Calculated properties

compound, space group, theory, result
BaPr₂CoS₅, #140, DFT-r2SCAN, Ba phonon band center 72 1/cm; Pr phonon band center 110 1/cm; Co phonon band center 186 1/cm; S phonon band center 213 1/cm
MoMn2P12, C2/c, DFT-r2SCAN, Mo phonon band center 221 1/cm; Mn phonon band center 326 1/cm; P phonon band center 340 1/cm
Mn₃SbTe₃, #176, r2SCAN+rVV10, Mn phonon band center 150 1/cm; Sb phonon band center 89 1/cm; Te phonon band center 97 1/cm
KAlBr₄, #52, r2SCAN+rVV10, K phonon band center 101 1/cm; Al phonon band center 343 1/cm; Br phonon band center 97 1/cm
AuPO₄, #15, DFT-r2SCAN, Au phonon band center 154 1/cm; P phonon band center 623 1/cm; O phonon band center 532 1/cm
Ag₆GeO₄(SO₄), #141, DFT-r2SCAN, first moment of the normalized phonon density of states 324 1/cm; θ_D (from mean phonon frequency) 621 K; maximum phonon gap width Δω_max 240 1/cm; vibrational energy at 0 K 60.2 meV per atom; specific heat at constant volume at 298 K 0.356 kJ/(kg K)
Mn₂ZrGe₄O₁₂, #125, r2SCAN+U, Mn phonon band center 185 1/cm; Zr phonon band center 226 1/cm; Ge phonon band center 296 1/cm; O phonon band center 477 1/cm
Ag₃MnS₄, #121, DFT-r2SCAN, Ag phonon band center 71 1/cm; Mn phonon band center 232 1/cm; S phonon band center 220 1/cm
CsRbAuSb, #11, r2SCAN+rVV10, Cs phonon band center 51 1/cm; Rb phonon band center 70 1/cm; Au phonon band center 64 1/cm; Sb phonon band center 102 1/cm
ZnIrSbO₆, #102, DFT-r2SCAN, Zn phonon band center 187 1/cm; Ir phonon band center 209 1/cm; Sb phonon band center 224 1/cm; O phonon band center 474 1/cm
CuMo2SbO8, C2/c, DFT-r2SCAN, Cu phonon band center 128 1/cm; Mo phonon band center 268 1/cm; Sb phonon band center 154 1/cm; O phonon band center 429 1/cm
Mg₃NiO₄, #221, r2SCAN+U, Mg phonon band center 348 1/cm; Ni phonon band center 232 1/cm; O phonon band center 443 1/cm